W(110)-(2×1)-O (0.5 ML, threefold hollow sites), reaction Hf(NMe2)4 → Hf(NMe2)3* + NMe2* (Hf(NMe2)4 = tetrakis(dimethylamido)hafnium) at a full inhibitor layer of butanethiol (bound by BuSH → C4H9S* + ½ H2; 5.3 per nm²), less one molecule per cell,, 1.70 nm² cell, gas at 10 Pa / transition-state theory on optB88-vdW//r2SCAN+rVV10 (remark: not checked against measurements; from a constrained structure, not a true saddle; the final products' energy is unknown; the reference layer relaxed to a lower form; with estimated vibrations) / log10 of the net rate per site in s⁻¹, ignoring competing reactions (150 °C): -36.3 / log10 of the net rate per site in s⁻¹, ignoring competing reactions (250 °C): -30.7 / log10 of the net rate per site in s⁻¹, ignoring competing reactions (350 °C): -26.9